First-principles data

With DFT-r2SCAN, we obtain for Ga2SnO4 (Ama2) an ε<sub>∞</sub> of 3.93, an ionic contribution to the dielectric constant of 11.0, a refraction index of 1.98, a birefringence Δn of 0.081, a normal-incidence reflectance below the band gap of 0.108 and an electronic part of the polarisability (α<sub>el</sub>) of 12.3 Å³ per formula unit.

With DFT-r2SCAN, we obtain for ordered Mg<sub>0.5</sub>Hg<sub>0.5</sub>S (No. 26) a maximum phonon wavenumber of 387 cm-1, a highest long-wavelength LO phonon frequency ω<sub>LO</sub> of 385 cm-1, a phonon band center of 196 cm-1, a Debye temperature Θ<sub>D</sub> based on the mean phonon frequency ⟨ω⟩ of 376 K, a largest frequency gap in the phonon band structure of 19 cm-1 and a zero-point energy correction of 36.5 meV/atom.

Calculations on Sc<sub>2</sub>SnTe<sub>4</sub> (No. 12) with r2SCAN+rVV10 yield a Sc rms displacement from equilibrium along a, ⟨u_a²⟩^(1/2), at 298 K of 0.120 Å, an rms displacement u<sub>rms</sub> of Sc along [010] at T = 298 K of 0.109 Å, a u<sub>rms</sub> of Sc along c at 298 K of 0.107 Å, a Sn rms displacement from equilibrium along a, ⟨u_a²⟩^(1/2), at 298 K of 0.136 Å, an rms displacement u<sub>rms</sub> of Sn along [010] at T = 298 K of 0.125 Å and a u<sub>rms</sub> of Sn along c at 298 K of 0.144 Å.

Calculations on Ca5Sb3F (I4/mcm) (at 600 K) with r2SCAN+rVV10 yield a median phonon mean free path for heat conduction of 5.1 nm, a median group velocity v<sub>g</sub> of the heat carriers of 2.3 km/s and a τ<sub>median</sub> of heat-conducting phonons of 2.1 ps.

With r2SCAN with spin–orbit coupling, we obtain for negative charge carriers (e⁻) in indium metaphosphate (InP<sub>3</sub>O<sub>9</sub>) (No. 9) a thermopower at 900 K for a doping level of 1e+18 cm⁻³ of -570 uV/K, a thermopower at 900 K for a doping level of 1e+19 cm⁻³ of -373 uV/K and a thermopower at 900 K for a doping level of 1e+20 cm⁻³ of -186 uV/K.

With r2SCAN+rVV10, we obtain for ordered Ba<sub>0.25</sub>Ca<sub>0.75</sub>Se (No. 123) (at 300 K) a 50% thermal conductivity accumulation frequency of 47 cm-1 and a 90% thermal conductivity accumulation frequency of 106 cm-1.

Calculations on Zr2Ni2InBi (I-42d) (at 300 K) with DFT-r2SCAN yield a cubic force at classical thermal amplitudes (% of harmonic) of 13, a four-phonon scattering as a percentage of all scattering of heat-carrying phonons of 3 and a percent of lattice heat conduction due to interband phonon tunneling of 2.

With DFT-r2SCAN, we obtain for barium yttrium oxide (BaY<sub>2</sub>O<sub>4</sub>) (No. 62) (at 600 K) a median speed of the phonons responsible for heat conduction along the hardest heat-flow direction of 2.4 km/s and a median lifetime of heat-carrying phonons along the direction of lowest thermal conductivity of 8.8 ps.

With DFT-r2SCAN, we obtain for langasite-type barium tantalum gallium silicate an electron–LO-phonon coupling constant α<sub>e</sub> of 2.97, a conduction-band polaron binding energy of 173 meV, an electron-polaron mass m<sub>pol</sub> of 1.3 m_e, a Frohlich coupling strength for holes of 8.60 and a ⟨ħω_LO⟩ of 56 meV.

With DFT-r2SCAN, we obtain for ZrAsO<sub>4</sub> (No. 8) a max. thickness-shear k² of 1.8 %, a highest e<sub>31</sub>,f under substrate clamping of 0.35 C/m² and a maximum piezoelectric energy-harvesting figure of merit (FOM) of 1.2 GPa.

With HSE06 with spin–orbit coupling, we obtain for negative charge carriers (e⁻) in marcasite-type cobalt diantimonide a thermopower at 900 K for a doping level of 1e+18 cm⁻³ of -1 uV/K, a thermopower at 900 K for a doping level of 1e+19 cm⁻³ of -1 uV/K, a thermopower at 900 K for a doping level of 1e+20 cm⁻³ of -2 uV/K and a thermopower at 900 K for a doping level of 1e+21 cm⁻³ of -5 uV/K.

Calculations on Cu2CdGeSe2S2 (Fmm2) with DFT-r2SCAN yield a maximum longitudinal piezoelectric modulus e of 0.28 C/m², a piezoelectric coefficient d<sub>33</sub> maximized over crystal orientation of 3.3 pC/N, a maximum shear piezoelectric coefficient d of 6.2 pC/N, a hydrostatic charge coefficient d<sub>h</sub> (absolute value) of 1.5 pC/N, a highest longitudinal piezoelectric coefficient g of 29.6 mV m/N and a largest squared electromechanical coupling coefficient for thickness vibration of 0.6 %.

Calculations on D03 Ta<sub>3</sub>W with PBEsol with spin–orbit coupling yield an energy below which phonons contribute half of the electrical resistivity at 77 K of 15 meV.

With PBEsol with spin–orbit coupling, we obtain for Ca<sub>2</sub>IrPdZn (No. 44) a superconducting transition temperature for μ* = 0.10 of 0.00 K and a superconducting transition temperature for μ* = 0.16 of 0.00 K.

Calculations on mobile holes (h⁺) in monoclinic magnesium wolframate with HSE06 with spin–orbit coupling yield a thermopower at 600 K for a doping level of 1e+18 cm⁻³ of 833 uV/K, a thermopower at 600 K for a doping level of 1e+19 cm⁻³ of 635 uV/K, a thermopower at 600 K for a doping level of 1e+20 cm⁻³ of 437 uV/K and a thermopower at 600 K for a doping level of 1e+21 cm⁻³ of 243 uV/K.

With DFT-r2SCAN, we obtain for Ag<sub>3</sub>VSeS<sub>3</sub> (No. 160) (remark: signs depend on the cell's orientation) a second-order nonlinear coefficient d<sub>33</sub> of -9.93 pm/V, a second-order nonlinear coefficient d<sub>31</sub> of -1.97 pm/V and a second-order nonlinear coefficient d<sub>22</sub> of 1.92 pm/V.

Calculations on mobile holes (h⁺) in olivine-type LiScSiO<sub>4</sub> with r2SCAN with spin–orbit coupling yield a peak relaxation-time-normalized power factor at 300 K of 21 ×10¹⁰ W/(m K² s), a peak relaxation-time-normalized power factor at 600 K of 29 ×10¹⁰ W/(m K² s) and a peak relaxation-time-normalized power factor at 900 K of 31 ×10¹⁰ W/(m K² s).

Calculations on Heusler alloy Ru<sub>2</sub>TiGe (at 600 K) with DFT-r2SCAN yield a 50% thermal conductivity accumulation frequency of 140 cm-1 and a 90% thermal conductivity accumulation frequency of 219 cm-1.

With DFT-r2SCAN, we obtain for Cu<sub>3</sub>Mg<sub>2</sub>SbO<sub>6</sub> (No. 167) (remark: without LO-TO splitting) a highest optical phonon frequency at Γ of 754 cm-1.

Calculations on Hg<sub>2</sub>ZnTe<sub>3</sub> (No. 9) with r2SCAN+rVV10 yield a d<sub>NN</sub>(Zn–Te) of 2.63 Å and a d<sub>NN</sub>(Hg–Te) of 2.82 Å.

With DFT-r2SCAN, we obtain for ScIr<sub>3</sub>B (No. 221) an electrical resistivity at 300 K of 28 uOhm cm.

With DFT-HSE06, we obtain for LaWBO<sub>6</sub> (No. 4) an ε<sub>∞</sub> of 3.60, a refraction index of 1.90, a birefringence Δn of 0.048, a normal-incidence reflectance below the band gap of 0.096 and an electronic part of the polarisability (α<sub>el</sub>) of 12.8 Å³ per formula unit.

With HSE06 with spin–orbit coupling, we obtain for mobile holes (h⁺) in SbAsO<sub>4</sub> (No. 11) a thermopower at 600 K for a doping level of 1e+18 cm⁻³ of 728 uV/K, a thermopower at 600 K for a doping level of 1e+19 cm⁻³ of 529 uV/K, a thermopower at 600 K for a doping level of 1e+20 cm⁻³ of 333 uV/K and a thermopower at 600 K for a doping level of 1e+21 cm⁻³ of 149 uV/K.

With r2SCAN with spin–orbit coupling, we obtain for mobile holes (h⁺) in ZnAlAsSe (No. 160) a peak relaxation-time-normalized power factor at 300 K of 7.6 ×10¹⁰ W/(m K² s), a peak relaxation-time-normalized power factor at 600 K of 28 ×10¹⁰ W/(m K² s) and a peak relaxation-time-normalized power factor at 900 K of 56 ×10¹⁰ W/(m K² s).